Computed values

Q: What does LAK ΔSCF on r2SCAN geometries give for the metal atom (of those within 4 Å) whose 1s level changes most at interstitial H (charge +1) in amorphous In-Ga-Zn oxide (In:Ga:Zn = 3:1:2) (remark: not checked against measurements; a learned potential made the glass; some sites aren't minima in HSE06; some sites include a lasting rearrangement of the glass)?
A: The scatter (1σ) of the core-level Ga 2p binding-energy shift (over 7 sites where that is Ga) is 0.37 eV and the scatter (1σ) of the core-level In 3d binding-energy shift (over 11 sites where that is In) is 0.26 eV.

Task: estimate the HSE06 ΔSCF on r2SCAN geometries result for the nearest metal to an H on metal at an O vacancy holding one H (charge -1; with two electrons trapped on metals) in a-GaZnO (Ga:Zn = 5:1) (remark: not checked against measurements; a learned potential made the glass; some sites include a lasting rearrangement of the glass).
Answer: scatter (1σ) of the core-level Ga 2p binding-energy shift (over 21 sites where that is Ga) 0.27 eV

Q: What does LAK ΔSCF on r2SCAN geometries give for the nearest metal to an H on metal at an O vacancy holding one H (charge -1; with two electrons trapped on metals) in amorphous phase of In-Ga-Zn-O with 1:2:1 cation stoichiometry (remark: not checked against measurements; a learned potential made the glass; some sites may ionize in a larger cell; some sites aren't minima in HSE06; some sites include a lasting rearrangement of the glass; most sites are probably less stable than at charge +1)?
A: The scatter (1σ) of the core-level Ga 2p binding-energy shift (over 15 sites where that is Ga) is 0.27 eV.